First-principles data

With DFT-HSE06, we obtain for a (101)-oriented intermetallic ScV2Ga4 surface (space group #139) (16.0 Å film) a work function of 4.7 eV.

Calculations on a (11-20)-oriented KLaSSe surface (space group #160) (4.3 Å film) with DFT-HSE06 yield a theoretical direct gap E_g,dir of 3.670 eV.

With DFT-r2SCAN, we obtain for intermetallic Nb5CrMn4 (space group #123) a density of states N(E) averaged over approximately E_F ± 0.2 eV of 0.415 states/eV per atom, a near-E_F spin polarization of -31.79 % and a maximum spin magnetic moment on a single atom of 1.086 μ_B.

With LAK, we obtain for strontium incorporated on the magnesium sublattice (Sr_Mg) in magnesium vanadium oxide (MgVO2) (space group #141) (1 in 8) a net μ_spin per cell of 0.001 μ_B and a maximum spin magnetic moment on a single atom of 2.554 μ_B.

Calculations on Ni2Cu2Al3 (space group R3m) with DFT-PBEsol yield a B_0 of 136 GPa.

With DFT-r2SCAN, we obtain for a (100)-oriented CdHg4S2Se3 surface (space group #44) (6.4 Å film) an electron affinity (EA) of 4.5 eV.

With DFT (LDA), we obtain for intermetallic Ta2Ru5Co (space group #123) a density of states N(E) averaged over approximately E_F ± 0.4 eV of 1.158 states/eV per atom.

Calculations on a neutral aluminum vacancy (V_Al) in intermetallic Pt2Cu2Al (space group #166) (35-atom cell, from the pure elements) with r²SCAN+rVV10+SOC (remark: doubtful: it includes the strain energy of another functional's geometry) yield a formation enthalpy of 1.2 eV.

With DFT-HSE06, we obtain for Ag substituting for Na in NaH3PNO3 (space group P63) (1 in 6) (remark: doubtful: the cell isn't fully relaxed) a theoretical maximum gap around the Fermi energy of 5.796 eV and a theoretical energy of the lowest unoccupied state relative to the highest occupied state of 5.796 eV.

With DFT-HSE06, we obtain for cesium rubidium vanadium nitride (CsRbV2N4) (space group #216) a shear modulus (VRH average) of 48.35 GPa, an aggregate Young's modulus Y (VRH) of 127.9 GPa, a C11 of 162.7 GPa, a C12 of 98.40 GPa, a C44 of 63.61 GPa and a Poisson's ratio (Hill) of 0.322.

With r²SCAN+D3(BJ)-ATM+SOC, we obtain for CsIBr (space group #8) (remark: doubtful) a m_e* of 0.81 m_e.

Calculations on intermetallic Ta5Mo (space group #65) with N12 yield a cell volume per atom of 17 A^3/atom.

Calculations on the (11-20) surface plane of potassium erbium telluride (KErTe2) (space group #166) (4.4 Å film) with LDA+U+SOC (remark: doubtful: it includes the strain energy of another functional's geometry) yield an E_surf of 0.5 J m⁻².

With DFT-PBEsol, we obtain for a neutral Ir vacancy in BaPtIrGe2 (space group I-4m2) (25-atom cell) an average outward breathing displacement of the defect's nearest neighbours of -0.283 angstrom and a maximum change in position of a host atom of 0.295 angstrom.

With DFT-HSE06, we obtain for a (10-10) surface slab of magnesium aluminum boride (MgAl2B6) (about 14 Å thick ({11-20} on the underlying hexagonal axes), with Sn for the outermost Al) a theoretical energy gap of 0.0 eV.

Calculations on antimony incorporated on the silicon sublattice (Sb_Si) (site 5 of 5) in triclinic CaSi2O5 (1 in 8) with DFT-HSE06 yield a unit-cell edge length a of 6.743 angstrom, a b-axis lattice constant of 7.295 angstrom, a lattice parameter c of 7.698 angstrom, an average bond length at the dopant site (4 nearest neighbors) of 1.951 angstrom and a volumetric strain based on volume per atom of 5.974 %.